Calculated properties

At the r2SCAN level, Ca2MnSe3 (Pnma) shows a formation energy relative to the convex hull of 96 meV/atom, a cohesive energy E_c of 4.26 eV/atom and a ρ_calc of 4.16 g/cm³.
According to r2SCAN, Ni9CuGa2 (P4/mmm) has an interband ε_2 at 0.5 eV of 76, an interband ε_2 at 0.75 eV of 85, an interband ε_2 at 1 eV of 64, an interband ε_2 at 1.25 eV of 38, an interband ε_2 at 1.5 eV of 28 and an interband ε_2 at 2 eV of 20.
At the r2SCAN level, Mg2Co3Sb (R-3m) shows a Co 3d partial density of states at the Fermi level per eV per Co atom of 0.59, a Sb 5s partial density of states at the Fermi level per eV per Sb atom of 0.019 and a Sb 5p partial density of states at the Fermi level per eV per Sb atom of 0.26.
At the r2SCAN level, Y8RhIn3 (P6_3mc) shows a nearest-neighbour Y–Rh distance of 2.77 Å and a nearest-neighbour Y–In distance of 3.08 Å.
At the r2SCAN level, CaMg2Zn3 (P63/mmc) (remark: metallic, and in good metals electrons carry most of the heat) shows a Pugh's ductility index (B/G) of 1.82, a longitudinal sound velocity v_L of 4.56 km s⁻¹, a v_t of 2.57 km s⁻¹, an average acoustic velocity of 2.86 km s⁻¹, a Θ_D of 314 K and an amorphous limit of the lattice thermal conductivity of 0.73 W/m-K.
According to r2SCAN, Pd8PTe2 (C2/m) has a DOS(E_F) (with SOC) of 0.45 per eV per atom.
At the r2SCAN level, Ta7Ru6B8 (P6/m) shows a mean Bader effective charge Q_B of Ta of 1.50 e, a mean Bader effective charge Q_B of Ru of -0.62 e and a mean Bader effective charge Q_B of B of -0.85 e.
At the r2SCAN level, SrLaIn6 (P4/mmm) shows a volume-normalised absorption cross-section of a small spherical particle in water over 400–700 nm of 16 μm²/μm³ and a volume-normalised absorption cross-section of a small spherical particle in water over 700–1350 nm of 2.6 μm²/μm³.
At the r2SCAN level, LaRhSe3 (Pnma) shows a formation energy of -1.43 eV/atom.
At the r²SCAN shifted to the HSE06 gap level, Ca5CdO6 (C2/m) shows a refractive index n (λ → ∞) of 1.88, an electronic contribution to the dielectric constant of 3.55, a RI at 589 nm of 1.92, a Δn (long-wavelength limit) of 0.001, a Δn at 589 nm of 0.001 and an Abbe number V_d of 36.
At the HSE06 level, MgZnSi (Pnma) shows a calculated E_gap of 0.00 eV.
According to r2SCAN, Cs3BiF6 (P21/c) has a formation energy relative to the convex hull of 7 meV/atom, a cohesive energy E_c of 3.79 eV/atom, a ρ_calc of 4.83 g/cm³ and a ΔE_f with SOC of -2.773 eV/atom.
At the r2SCAN level, La3Rh2In4 (P-6) shows a density of states at the Fermi energy of 0.57 per eV per atom.
According to r2SCAN, LaYMo2C3 (Cm) has a mean imaginary part of the interband dielectric function from 800 to 2500 nm of 24.
According to r2SCAN, Sc3RuGa3Si2 (P-62m) has a nearest-neighbour Ga–Si distance of 2.54 Å, a nearest-neighbour Ru–Ga distance of 2.58 Å and a nearest-neighbour Sc–Ru distance of 2.76 Å.
At the r²SCAN+rVV10 level, C4H8N12O6 (P2_1/c) shows a m*_DOS (electrons) of 4.2 m_0, an effective density of states for electrons at T = 300 K of 2.1e+20 cm^-3, an E_CB2 − E_CB1 of 0.00 eV, a hole effective mass of 2.8 m_0, a valence band DOS mass of 2.8 m_0 and a N_V (300 K) of 1.2e+20 cm^-3.
At the r2SCAN level, CuBe2GaSe4 (I-42m) shows a centre of gravity of the occupied Se 4p states with respect to the top of the valence band of -3.66 eV.
At the r²SCAN+rVV10 level, SrGa2I8 (C2/m) shows an E(VB) − E(VB−1) of 0.00 eV.
At the r2SCAN level, AgVO3 (silver vanadium trioxide) (P2_1/m) shows a calculated E_gap of 1.77 eV.
According to r2SCAN, SrCoNiAs2 (I-4m2) has a product of resistivity and electron mean free path along the least favourable axis of 19.3 ×10⁻¹⁶ Ω m² and a transport spin polarisation of 37 %.
At the r2SCAN level, Zr2AlSi (Pmmn) shows a CIE L* of 75, an a* of -1, a CIE 1976 b* coordinate of 3 and a CIELAB chroma C* of 3.
According to r²SCAN+U+rVV10, AgWCl6 (P-1) has a m*_DOS (electrons) of 0.67 m_0, an effective density of states for electrons at T = 300 K of 1.4e+19 cm^-3, an energy offset of the next same-spin conduction band of 0.37 eV, an exchange splitting between the conduction band minima of the two spin channels of 0.73 eV, a hole effective mass of 1.5 m_0 and a valence band DOS mass of 1.1 m_0.
At the r²SCAN+U level, K4MnF6 (R-3c) shows a spin splitting between the valence band edges of 2.97 eV and an E_CBM(opposite spin) − E_CBM of 0.22 eV.
At the r2SCAN level, SrZnPdF6 (P312) shows a bulk modulus B of 71 GPa.
According to r2SCAN, Ti3Pd2Al (Cmmm) has a total magnetic moment per atom of 0.00 μ_B/atom.
At the r²SCAN+rVV10 level, CuZnCl4 (P-1) shows a CB effective mass m_n* within the layers of 9.8 m_0, a m*_DOS (electrons) of 10 m_0, an effective density of states for electrons at T = 300 K of 8.1e+20 cm^-3, an energy offset of the next same-spin conduction band of 3.48 eV, a hole effective mass of 2.9 m_0 and a hole effective mass parallel to the layers of 2.4 m_0.
According to r²SCAN+rVV10, CsHgGeSe3 (C2/m) has an electron effective mass along the b axis of 0.30 m_0, an electron effective mass along a direction 4° from [001] of 0.40 m_0 and a m_e* (4° from a*) of 2.7 m_0.
At the r2SCAN level, HfSn(BO3)2 (R-3) shows a conduction-band effective mass parallel to the ab plane of 1.1 m_0 and an electron effective mass along c of 1.1 m_0.
According to r2SCAN, Mg5Rh6Al (Immm) has an interband ε_2 at 0.5 eV of 43, an interband ε_2 at 0.75 eV of 21, an interband ε_2 at 1 eV of 13, an interband ε_2 at 1.25 eV of 7.9, an interband ε_2 at 1.5 eV of 8.9 and an interband ε_2 at 2 eV of 13.
At the r2SCAN level, YZr2P3 (Immm) shows a volume of 19.7 Å^3/atom.
According to r2SCAN, HfNb3Co8 (R3m) has a calculated SOC-corrected band gap of 0.00 eV.
At the r2SCAN level, Zr4Ni3Ir (Pmm2) shows a CIE L* of 79, an a* of 1, a CIE 1976 b* coordinate of 4 and a CIELAB chroma C* of 4.